First-principles data

Within PET-OMat-S (machine-learned potential), Hf2Cu2GeSiBiSb (I2_12_12_1) is found to have a formation energy per atom of -0.18 eV atom⁻¹.